{"formula": "Ti3SnO8", "sg": "Immm", "xc": "HSE06 hybrid DFT", "remark": "doubtful: the cell and its end members may not have kept one structure", "energy relative to the composition-weighted average of SnO2 and TiO2 in their P42/mnm forms [meV per atom]": 26.75}